Formula & Space group & Case & measured & Method & Remark & Result \\
\hline
tetragonal AgCd & P4/nmm & - & AgCd (Pm-3m): band gap = 0 eV (metallic, no gap) & HSEsol & - & calculated E_gap 0.0 eV \\
hexagonal SnPd & P6_3/mmc & at the lattice parameters of AuSn & - & DFT (PBEsol) & - & electron-phonon resistivity at 300 K 14 micro-ohm cm \\
orthorhombic W3S8O & Cmmm & - & - & DFT (r2SCAN) & without LO-TO splitting & maximum zone-center phonon frequency (no LO-TO splitting) 507 cm⁻¹ \\
Zr2SiGeO8 & I-4m2 & +2% biaxial strain in the (110) plane, other dimensions held & - & GW (G₀W₀@HSE06) & - & calculated E_gap 7.0 eV \\
tetragonal Hf3Te2 & I4/mmm & - & - & HSE06+D3(BJ) & - & D(E) averaged from about 0.2 eV below to about 0.2 eV above EF 0.319 states/eV per atom \\
tetragonal PtPbO4 & I4_1md & - & - & r2SCAN+rVV10 & doubtful & harmonic average of the effective mass of holes over crystal directions 2.392 m₀ \\
BaCaBeSb2 & Cmc21 & - & - & DFT (PBEsol) & - & minimum optical phonon frequency ω_min at the Γ point (imaginary modes negative) 53.83 cm⁻¹ \\
cubic Mo3TiCN3 & Pm-3m & - & - & DFT (LDA) & - & D(E) averaged from about 0.2 eV below to about 0.2 eV above EF 0.548 states/eV per atom \\
orthorhombic SnZr & Cmcm & - & - & DFT (r2SCAN) & without LO-TO splitting & maximum zone-center phonon frequency (no LO-TO splitting) 213 cm⁻¹ \\
rhombohedral GaAlPdBa & R3m & - & - & PET-MAD-S 1.6 (machine-learned potential) & - & B0 59 GPa \\
rhombohedral ordered Ga0.5Al0.5N & R3m & (0001) biaxial strain, ε = +2% & - & DFT (r2SCAN) & - & relative change in the (0001) interplanar spacing -0.758 % \\
trigonal TiInNaF6 & P312 & - & - & DFT (r2SCAN) & without LO-TO splitting & maximum zone-center phonon frequency (no LO-TO splitting) 581 cm⁻¹ \\